Calculated properties

Compound  Space group  System  Theory  Remark  Result
hafnium zirconium oxide HfZrO₄  Pc  F substituting for O, polar orthorhombic phase, Hf and Zr in alternate (001) planes, charge -1, on the O site with 2 Zr at 2.03 to 2.16 Å and 1 Hf at 2.13 Å, atom: Zr with 6 O at 2.09 to 2.51 Å and 1 F at 2.21 Å, 2.2 Å from the defect  HSE06 ΔSCF on r²SCAN geometries  such values missed their lab check, which had only other elements  core-level Zr 3d binding-energy shift (relative to the perfect crystal) -2.10 eV
diamond cubic Si  -  Ni–N defect pair (Niᵢ–N_{Si}), charge state +1  DFT (r2SCAN)  such values missed their lab check; one k-point can split like atoms by about 0.3 eV; the frozen core may make Si's shifts 10 to 20% too large  initial-state Si 2p binding-energy shift from the perfect crystal (mean over 2 atoms 2.0 Å from the defect's centre) 1.25 eV; initial-state Si 2p binding-energy shift from the perfect crystal (one atom 2.6 Å from the defect's centre) 0.61 eV; initial-state Si 2p binding-energy shift from the perfect crystal (one atom 2.7 Å from the defect's centre) 1.20 eV; initial-state Si 2p binding-energy shift from the perfect crystal (mean over 2 atoms 3.2 Å from the defect's centre) 0.47 eV; initial-state Si 2p binding-energy shift from the perfect crystal (one atom 3.4 Å from the defect's centre) 0.44 eV; initial-state Si 2p binding-energy shift from the perfect crystal (mean over 3 atoms 3.9 Å from the defect's centre) 0.19 eV
interstitial C at the asymmetric 53° grain boundary (12 -10 -2 3)/(-4 -6 10 13) in hcp Ru  -  site ranked 50 of 123 from the most stable by a learned potential, 0.77 solute atoms per nm²  r²SCAN + Landauer transport  this method missed its lab check on pure metals' clean boundaries  specific resistance added to the clean boundary's 0.020 fΩ m²; specific resistance 0.807 fΩ m²; mean electron reflection probability (incident from the (12 -10 -2 3) grain) 52.6 %; mean electron reflection probability (incident from the (-4 -6 10 13) grain) 59.7 %; Landauer conductance per area 0.6956 ×10¹⁵ S/m²
In₂O₃ (amorphous)  -  O atom (bonded to 4 In; 3.40 Å from the defect) at an O vacancy (charge 0; the missing O was bonded to 3 In; nearest metals In at 1.8 Å, In at 1.8 Å, In at 2.5 Å, In at 3.4 Å and In at 3.7 Å)  DFT (r2SCAN)  such values missed their lab check; a learned potential made the glass  quadrupole coupling C_Q of ¹⁷O 3.22 MHz; field-gradient asymmetry η 0.22
Pca21-phase ZrO₂ doped with 6.25% Gd and 3.12% Ti (cation-site basis) and containing 1.56% compensating O vacancies (O-site basis)  -  no applied stress, one SQS realization with cell contents Zr₂₉Gd₂TiO₆₃  DFT (PBEsol)  not checked against measurements  mean optical permittivity 5.48
cyclo[CH(SiI₂)CHCHCHCH](ads) → cyclo[CH(SiI)CHCHCHCH](ads) + I(ads) over Si-terminated TaSi₂ (101̄2)  -  -  RPBE//rev-vdW-DF2  not checked against measurements; the surface itself rearranges  reaction energy (each species adsorbed separately) -0.40 eV
β-Si₃N₄  P6₃/m  C substituting for N, Wyckoff position 2c, coordinated by 3 Si at an average distance of 1.73 Å  hybrid DFT (HSE06)  not checked against measurements  highest stable charge 1 e; lowest stable charge -1 e
substitutional Ge on the Si site plus added H near the a-SiO₂/a-InGaZnO₄ heterointerface (interface model 2)  -  2.5 Å deep in a-SiO₂, measured from interface 1  DFT (r2SCAN)  one site in one model; not checked against measurements  binding energy (positive if bound) relative to a free H atom (Fermi level at the VBM of amorphous InGaZnO4) 4.23 eV; binding energy (positive if bound) relative to a free H atom (Fermi level at mid-gap of amorphous InGaZnO4) 3.48 eV; binding energy (positive if bound) relative to a free H atom (Fermi level at the CBM of amorphous InGaZnO4) 2.72 eV